With DFT-LDA, we obtain for Ti5GeSi2 in Ama2, no. 40 a density of states within about 0.4 eV of the Fermi level of 0.753 states/eV per atom.

Calculations on In2TeS4 in I4/m, no. 87 with GGA-PBEsol yield an energy of formation of -0.40 eV/atom.

Calculations on the (11-20) surface of Y2CN2O2 in P-3m1 (7.4 Å film) with r2SCAN meta-GGA yield a calculated smallest direct gap of 3.576 eV.

With r2SCAN meta-GGA, we obtain for an Al4PAsSb2(11-20) slab in P3m1, no. 156 (thickness t = 10.3 Å) a surface energy of 0.56 J/m2.